Computed values

At the r2SCAN level, a Ga atom (bonded to 4 O; 2.36 Å from the defect) at an O vacancy (charge +2; the missing O was bonded to 1 In, 1 Ga and 2 Zn; nearest metals Zn at 1.9 Å, Ga at 2.4 Å, Zn at 2.5 Å, In at 2.6 Å and Ga at 3.4 Å) in amorphous-phase InGaZnO₄ (remark: not checked against measurements; a learned potential made the glass; includes a lasting rearrangement of the glass; without the cell's charged background, about 0.2 eV higher per unit of positive charge; with the core hole its sign may differ) shows an initial-state chemical shift of the Ga 1s binding energy from its mean in the defect-free film of 0.07 eV and an initial-state chemical shift of the Ga 1s XPS binding energy from the same atom's defect-free value of -0.10 eV.